{"compound": "W_Ga defect near the interface between amorphous Al2O3 and the amorphous InGa3Zn2O8 beneath it", "system": "6.3 Å into the amorphous InGa3Zn2O8 from interface 1", "method": "TASK", "remark": "one site in one model; shallow levels aren't counted; includes a wider rearrangement of the stack", "stable charge state q at E_F = E_V (amorphous InGa3Zn2O8) [e]": 3, "defect charge state with the Fermi level at the conduction band edge of amorphous InGa3Zn2O8 [e]": 1}
{"compound": "Rh(CH3C(O)CHC(CH2)O)(CO)2 on Rh(111)", "method": "rev-vdW-DF2", "minimum Rh-Rh bond length between adsorbate and surface [Å]": 2.52, "shortest C–Rh bond length between adsorbate and surface [Å]": 1.94, "shortest O–Rh bond length between adsorbate and surface [Å]": 2.19, "max. C-C bond length (adsorbate) [Å]": 1.50, "maximum Rh–O bond distance in the adsorbate [Å]": 2.25, "maximum C–O bond distance in the adsorbate [Å]": 1.32}
{"compound": "amorphous-phase Si4O5N2", "system": "reaction Si-O + H2O → Si-OH + H-O of one molecule with one Si-O bond, at one 1.62 Å bond picked as typical, with the attacked Si bonded to 3 O and 1 N, and the leaving O to 2 Si at an angle of 124° to the bond", "method": "r2SCAN on r2SCAN+rVV10 geometries", "remark": "not checked against measurements; a learned potential made the glass", "initial-state energy (molecule next to the bond) referenced to the free gas and the bare glass [eV]": -0.34}
{"compound": "an adatom of Cu on free-standing monolayer h-BN", "method": "rev-vdW-DF2", "remark": "the conduction band edge is a weakly bound state; such values missed their lab check", "donor level (0/+1) below E_c [eV]": 3.96, "acceptor level (-1/0) below E_c [eV]": 0.88}
{"compound": "atomic O adsorbed on fluorinated rutile GeO2(110), with 5.6 terminal F and 5.6 bridging F per nm²", "system": "coverage 0.93 per nm²", "method": "r2SCAN+rVV10", "net QTAIM charge of the adsorbate [e]": -0.49, "VL shift upon adsorption [eV]": 0.15, "absolute Hirshfeld spin moment of the adsorbate [Bohr magnetons]": 0.00}
{"compound": "single adatom of Ru on Cu(100) with one quarter of its top-layer sites taken by Al", "method": "r2SCAN+rVV10", "remark": "not checked against measurements; the added element's arrangement is assumed", "surface migration energy by the hopping mechanism, easiest direction [eV]": 0.847, "surface exchange barrier [eV]": 0.956}
{"compound": "an O vacancy in amorphous Ga-Zn oxide (Ga:Zn = 1:2)", "system": "156-atom sample no. 7", "method": "HISS + transition-state theory with r2SCAN prefactors", "remark": "a learned potential made the glass; not checked against measurements; corrected for the glass's own relaxation", "log₁₀(D / cm² s⁻¹) at 100 °C for E_F = E_CBM, including trapping at q = 0": -32.0, "log₁₀(D / cm² s⁻¹) at 200 °C for E_F = E_CBM, including trapping at q = 0": -24.8, "log₁₀(D / cm² s⁻¹) at 300 °C for E_F = E_CBM, including trapping at q = 0": -20.2, "log₁₀(D / cm² s⁻¹) at 400 °C for E_F = E_CBM, including trapping at q = 0": -16.9}
{"compound": "I_Si defect in the topmost plane of the Si-terminated (011) surface of IrSi", "system": "axes b < a < c", "method": "rev-vdW-DF2", "remark": "this method missed its lab check on pure metals; reference state: a whole plane shifted sideways, so it may depend on the slab's size", "energy of the impurity at this site relative to the same kind of site 4.5 Å deep (negative means more stable here) [eV]": -3.27}
{"compound": "amorphous SiO2 with 4.1 OH per nm²", "system": "reaction nPrCOOH → C4H7O2* + H* (by O-H scission, opening one of the surface's Si-O bonds; nPrCOOH = butanoic acid), 1.45 nm² cell, gas at 10 Pa", "method": "transition-state theory on rev-vdW-DF2//r2SCAN+rVV10", "remark": "this method missed its lab check on sticking probabilities; one patch of a glass that a learned potential made; the product can fall back, so it assumes a further step that takes 1 s; the slab has a lower form; with estimated vibrations", "log10 of the net rate per site in s⁻¹ at 150 °C, for this reaction in the absence of competing ones": -8.6, "log10 of the net rate per site in s⁻¹ at 250 °C, for this reaction in the absence of competing ones": -9.7, "log10 of the net rate per site in s⁻¹ at 350 °C, for this reaction in the absence of competing ones": -10.5, "log10 of the net rate per site in s⁻¹ at 450 °C, for this reaction in the absence of competing ones": -11.1}
{"compound": "zincblende Si0.5Ge0.5", "space_group": "F-43m", "system": "Nb(Si), an ordered alloy, net spin 1 μB at charge 0 and 2 μB at charge -1", "method": "r²SCAN", "remark": "such values missed their lab check", "PL FWHM (0 K, electron capture, initial charge 0) [eV]": 0.06, "free-to-bound emission linewidth at 0 K (hole capture in charge state -1) [eV]": 0.06}
{"compound": "a shorted capacitor of polar (Pca21) HfO2 (001) between Ni-ended NiSi2(001) electrodes", "system": "8 cation planes thick, fluorite-type NiSi2 strained to fit the film, abrupt single-domain model, polarization counted from cubic fluorite, at the interface that the polarization points toward", "method": "r2SCAN+rVV10", "remark": "not checked against measurements; the electrode is strained by up to 6.7%", "interface distance d from the film's terminal cations to the electrode's first atomic layer [Å]": 1.83, "buckling Δz of the first electrode plane [Å]": 0.00, "total Bader charge in the interface-side half of the electrode slab [e/nm²]": -1.74, "average net charge on the film's outermost oxygen atoms from Bader analysis [e]": -1.27, "height of the film's outermost O atom relative to its last cation plane [Å]": 0.05}
{"compound": "gas-phase dissociative ionization e⁻ + BiPh → Bi + Ph⁺ + 2 e⁻", "method": "r2SCAN-D4//ωB97X-D3(BJ)", "remark": "not checked against measurements", "thermochemical threshold E_th(0 K) [eV]": 10.38}